- 4H-SiC (space group P63mc), O on C's site next to interstitial F, 4H polytype, charge 0, spin 1/2, on the quasi-cubic site of C, about Cs symmetry, nucleus: Si with 4 C at 1.87 to 1.89 Å, 2.73 Å from the atom with the most spin, mean of 2 alike: PBEsol on HSE06 geometries (remark: the isotropic part lacks core polarization) Si-29 contact hyperfine constant -8.99 MHz, ²⁹Si anisotropic hyperfine parameter b (with A∥ = a + 2b) -1.74 MHz
- β-Si3N4 (space group P63/m), interstitial N, charge 0, spin 1/2, about Cs symmetry, nucleus: Si with 4 N at 1.68 to 1.71 Å, 1.68 Å from the atom with the most spin: HSE06 (remark: the isotropic part lacks core polarization) Si-29 contact hyperfine constant 17.6 MHz, ²⁹Si anisotropic hyperfine parameter b (with A∥ = a + 2b) -1.13 MHz
- c-Si, C–Sb complex (Cᵢ–Sb_Si), charge 0, spin 1/2, about Cs symmetry, nucleus: Si with 4 Si at 2.33 to 2.36 Å, 3.71 Å from the atom with the most spin, mean of 2 alike: HSE06 (remark: the isotropic part lacks core polarization) Si-29 contact hyperfine constant -23.2 MHz, ²⁹Si anisotropic hyperfine parameter b (with A∥ = a + 2b) -3.01 MHz
- zinc-blende Si₀.₅Ge₀.₅ (space group F-43m, no. 216), F–vacancy complex (Fᵢ–V_Ge), an ordered alloy, charge -1, spin 1, about Cs symmetry, nucleus: Si with 1 F at 1.63 Å and 3 Si at 2.34 Å, part of the defect, 4.12 Å from the atom with the most spin: HSE06 (remark: the isotropic part lacks core polarization) Si-29 contact hyperfine constant -0.43 MHz, ²⁹Si anisotropic hyperfine parameter b (with A∥ = a + 2b) 0.23 MHz
- α-quartz SiO2 (space group P3221), As on Si's site next to a vacancy of Si, charge 0, spin 1/2, about C1 symmetry, nucleus: Si with 4 O at 1.60 to 1.62 Å, 3.6 Å from the atom with the most spin: r²SCAN on HSE06 geometries (remark: the isotropic part lacks core polarization) Si-29 contact hyperfine constant -0.16 MHz, ²⁹Si anisotropic hyperfine parameter b (with A∥ = a + 2b) -0.29 MHz
- monoclinic HfO2 (space group P21/c), Si on Hf's site next to a vacancy of O, charge +1, spin 1/2, on the O site with 3 Hf at a mean 2.08 Å, about C1 symmetry, nucleus: Si with 4 O at 1.67 to 1.72 Å, part of the defect, 3.33 Å from the atom with the most spin: PBEsol on HSE06 geometries (remark: this charge is never the stable one; the isotropic part lacks core polarization) Si-29 contact hyperfine constant 1.74 MHz, ²⁹Si anisotropic hyperfine parameter b (with A∥ = a + 2b) -0.47 MHz